Simulation summary

Compound  Symmetry  Method  Result
MgFeTi(PO4)3  R3c  r2SCAN+U  mean Bader charge (Mg) 1.80 e; mean Bader charge (Fe) 2.07 e; mean Bader charge (Ti) 2.48 e; mean Bader charge (P) 3.91 e; mean Bader charge (O) -1.51 e
Li2YMnSe4  P2/m  DFT (r2SCAN)  mean Bader charge (Li) 0.90 e; mean Bader charge (Y) 1.95 e; mean Bader charge (Mn) 1.22 e; mean Bader charge (Se) -1.24 e
Sr3SnSe4  P4/mmm  r2SCAN+rVV10  mean Bader charge (Sr) 1.50 e; mean Bader charge (Sn) 0.92 e; mean Bader charge (Se) -1.35 e
Co2RhIr  I-4m2  DFT (r2SCAN)  mean Bader charge (Co) 0.38 e; mean Bader charge (Rh) -0.24 e; mean Bader charge (Ir) -0.52 e